Computed values

r2SCAN run on Ba2Mg2Zn3 (space group C2/m, #12) finished: plasma frequency = 3.43 eV, rms Fermi velocity = 4.41 ×10⁵ m/s, resistivity times mean free path = 19.6 ×10⁻¹⁶ Ω m², lowest plasma frequency = 2.99 eV, highest plasma frequency = 3.74 eV, resistivity times mean free path along best axis = 15.6 ×10⁻¹⁶ Ω m²
r2SCAN+rVV10 shifted to the HSE06 gap run on Rb2SrPaSe4 (space group P2/m) finished: calculated onset above band gap = 0.35 eV, onset of direct absorption at 10 per μm = 4.43 eV, direct absorption at 589 nm = 0.00 per μm, efficiency of an ideal solar cell 0.5 μm thick by direct absorption = 7.4 %